Simulation summary

Pb3SSe2 in C2/c, neutral Se interstitial, 36-atom cell, from the pure elements by HSE06 hybrid DFT => formation enthalpy 1.6 eV
Ga3Al3As2Sb4 in Pmm2, neutral Ga-on-Sb antisite (site 1 of 3), 24-atom cell, from the pure elements by optPBE-vdW (remark: doubtful: it includes the strain energy of another functional's geometry) => formation enthalpy 1.2 eV
Hg₂CdMgSe₄ in P3m1, No. 156, Oᵢ (q = 0), 32-atom supercell, referenced to the pure elements by r2SCAN meta-GGA => formation enthalpy -0.8 eV
AlAg₂Ca₅ in Fmmm, No. 69, Ag(Al) (q = 0), 32-atom supercell, referenced to the pure elements by HSE06 hybrid DFT (remark: doubtful: it includes the strain energy of another functional's geometry) => formation enthalpy -0.1 eV
HfTiMoNi in P4mm, neutral Hf vacancy, 32-atom cell, from the pure elements by optPBE-vdW (remark: doubtful: it includes the strain energy of another functional's geometry) => formation enthalpy 3.3 eV
Al₉CuMoW in P312, No. 149, Mo(Al) (q = 0) (site 2 of 4), 36-atom supercell, referenced to the pure elements by SOGGA11 (remark: doubtful: it includes the strain energy of another functional's geometry) => formation enthalpy -0.2 eV
AuPt₃ in R3̄m, No. 166, Bᵢ (q = 0), 36-site supercell, μ_Pt at the Pt-rich limit by r2SCAN meta-GGA => formation enthalpy -0.5 eV
In3Ga2AlAs6 in Pmm2, neutral Al-on-Ga antisite, 24-atom cell, from the pure elements by r2SCAN meta-GGA => formation enthalpy -0.4 eV